First-principles data

Crystal	Symmetry	Case	Method	Remark	Result
monoclinic AlGaO₃	-	T = 600 K	r²SCAN	-	median heat-carrier MFP 26 nm; median vg (heat carriers) 4.1 km s⁻¹; median heat-carrier lifetime 5.7 ps
Ga5P3Se2S	Pmm2	-	r²SCAN	signs depend on the cell's orientation	51 component of the linear electro-optic tensor r 2.32 pm/V; 13 component of the linear electro-optic tensor r 2.10 pm/V; 23 component of the linear electro-optic tensor r -1.90 pm/V; 42 component of the linear electro-optic tensor r -1.87 pm/V; 33 component of the linear electro-optic tensor r 0.50 pm/V